compound, space group, case, theory, remark, result
Ru1 Y1, "Pm3̄m, cubic", uniaxially strained by -0.75% along [111], HSE06, -, calculated energy band gap 0.00 eV
Cs3TlF4, R3m, -, SevenNet-l3i5 (machine-learned potential), -, minimum optical phonon frequency ω_min at the Γ point (imaginary modes negative) 37.95 cm-1
CoPd4Ni2Cu, P4mm, +1% biaxial strain in the (001) plane, HSE06, doubtful: it relaxed to a cell whose proportions differ from the given one's by over 8%, density of states within about 0.2 eV of the Fermi energy 0.438 states/eV per atom; spin polarisation of the electronic states near the Fermi level -57.77 %; maximum local spin moment 2.306 μB; strain energy 2.113 meV/atom; mean in-plane stress (negative in compression) 0.672 GPa
Co1 Sn1, "Pm3̄m, cubic", -, PBEsol, -, C12 130.1 GPa; C44 24.65 GPa; maximum local spin moment 0.646 μB; Poisson's ratio (Hill) 0.440; polycrystalline longitudinal elastic wave velocity v_l 4.023 km s⁻¹; polycrystalline transverse sound velocity 1.319 km s⁻¹
Ba1 Ge2 Mn2, "I4/mmm, tetragonal", ISPIN = 1, PBEsol, -, density of states within about 0.4 eV of the Fermi energy 1.548 states/eV per atom; energy relative to the FM-initialized state 400.4 meV per Mn atom
Ge1 I1 La1 Zn1, "R3̄m, rhombohedral", -, r²SCAN+D3(BJ), -, cell parameter a 4.326 Å; cell parameter along the c axis 42.94 Å; ρ 5.780 g/cm3; nearest-neighbor distance averaged over all atoms 2.865 Å
C1 Y5, "R3̄m, rhombohedral", uniaxially strained by +2.4% along [11̄00], MACE-MPA-0 (machine-learned potential), -, average volume per atom 28.1 Å3/atom
HgGeS, P3m1, -, PBEsol, -, calculated energy band gap 0.49 eV